At the rSCAN level, MgY2Ag (Amm2) (remark: doubtful: it includes the strain energy of another functional's geometry) shows a ΔE relative to P4/mmm of 90.88 meV atom⁻¹.
According to r2SCANh, BiNa₃As₆Se₁₂ (P-3) has a theoretical VBM–CBM gap of 2.02 eV.
According to optPBE-vdW, Sn2PtS6 (C2/m) has a cell volume per atom of 22.8 Å3/atom.
According to DFT (LDA), IrAgCuBr₆ (R3) (biaxially strained by +2.4% in the (0001) plane) (remark: doubtful: the smearing may have much effect on the result) has a total magnetic moment per atom of 0.06 μB per atom.
According to MS2, AcInOTe2 (P4/nmm) has a hole effective mass (harmonic mean over directions) of 0.379 m₀.
At the vdW-DF-cx level, B19 MoRh (Pmma) (-2.4% uniaxial strain along [100]) shows an electronic density of states near the Fermi level (within about 0.2 eV) of 0.830 states/eV per atom and a Fermi velocity averaged over the Fermi surface of 4.758 10⁵ m/s.
At the DFT-r2SCAN level, CoAg4Cu3 (P3m1) (+1.5% biaxial strain in the (10-10) plane, other dimensions held) shows a theoretical VBM–CBM gap of 0.00 eV.
At the DFT-r2SCAN level, GaScGe (Cmcm) (keeping the ScSiGe lattice) shows an electronic density of states near the Fermi level (within about 0.2 eV) of 0.359 states/eV per atom, a Hill shear modulus of 41.42 GPa, an E_Hill of 109.2 GPa, a VRH Poisson's ratio of 0.318, an isotropic aggregate VP of 5.128 km/s and a vt (polycrystal) of 2.651 km/s.